Calculated properties

Formula, Symmetry, System, Method, Result
KCsTe, "P42/mmc, No. 131", -, SG4, formation enthalpy -0.9 eV/atom
BaTaNO2, P4mm, -, SevenNet-l3i5 (machine-learned potential), frequency of the lowest Γ-point optical mode (negative values denote imaginary frequencies) 118.9 cm^-1
V2NSb, P63/mmc, on the lattice of V2NAs, DFT (PBEsol), phonon resistivity ρph perpendicular to c at T = 300 K 59.35 μΩ·cm; phonon-induced electrical resistivity in the c direction at 300 K 40.36 μΩ·cm; total EPC strength λ 1.008; mean free path of electrons at 300 K 1.717 nm
CuRb5Sb2, "R-3m, No. 166", -, hybrid DFT (HSE06), theoretical Eg (direct) 1.470 eV
Zn2CdS3, "I-4m2, No. 119", +0.75% biaxial strain parallel to (001), PET-OMAD-S (machine-learned potential), volume per atom 21 Å³/atom
SnCeO4, "P4/mmm, No. 123", 1:1 superlattice, DFT (r2SCAN), volume per atom 12 Å³/atom
ZnCuNiTi, "F-43m, No. 216", -, hybrid DFT (HSE06), theoretical electronic band gap 0.0 eV
Zn3Cd3SeTe5, "P3m1, No. 156", "+3% [0001] uniaxial strain, lateral dimensions fixed", DFT (PBEsol), strain energy per atom 7.256 meV atom⁻¹; axial stress under uniaxial loading (tensile positive) 2.530 GPa